Q: What does r2SCAN meta-GGA give for TaW2Mo8 (C2/m)?
A: The states at the Fermi level is 0.45 per eV per atom.

Q: What does r2SCAN meta-GGA give for TiTe (I41md)?
A: The states at the Fermi level is 0.16 per eV per atom.

Task: estimate the r2SCAN meta-GGA result for Sc2NbRu3 (Cmmm).
Answer: states at the Fermi level 0.28 per eV per atom

Task: estimate the r2SCAN meta-GGA result for Pd₂GeSi (Pmc2₁, #26).
Answer: states at the Fermi level 0.25 per eV per atom

Task: estimate the r2SCAN meta-GGA result for YMgAgIn (F-43m, #216).
Answer: states at the Fermi level 0.32 per eV per atom

Q: What does r2SCAN meta-GGA give for Sr2Ca3Rh2 (C2/m)?
A: The states at the Fermi level is 0.53 per eV per atom.

Task: estimate the r2SCAN meta-GGA result for LaRhPF (P4/nmm, #129).
Answer: states at the Fermi level 0.24 per eV per atom

Task: estimate the r2SCAN meta-GGA result for Sc₃Co₂In (P4/mmm, #123).
Answer: states at the Fermi level 0.33 per eV per atom

Task: estimate the r2SCAN meta-GGA result for SrPt3Al5 (Cmcm).
Answer: states at the Fermi level 0.36 per eV per atom

Task: estimate the r²SCAN+rVV10 result for Y₄SbTe₃ (Pm-3m, #221).
Answer: states at the Fermi level 0.48 per eV per atom

Q: What does r2SCAN meta-GGA give for CoPd5As (P4/mmm)?
A: The states at the Fermi level is 0.29 per eV per atom.

Task: estimate the r2SCAN meta-GGA result for ScTiCu₄ZnGa (P4/mmm, #123).
Answer: states at the Fermi level 0.40 per eV per atom

Q: What does r²SCAN+rVV10 give for CaPuTe₂ (P-3m1, #164)?
A: The states at the Fermi level is 0.32 per eV per atom.

Task: estimate the r2SCAN meta-GGA result for Ba2MgAg4Sn3 (P-4m2).
Answer: states at the Fermi level 0.40 per eV per atom

Q: What does r2SCAN meta-GGA give for Sr₂Rh₂Zn₁₅ (R-3m, #166)?
A: The states at the Fermi level is 0.38 per eV per atom.

Task: estimate the r2SCAN meta-GGA result for CrRu₂ (C2/m, #12).
Answer: states at the Fermi level 0.76 per eV per atom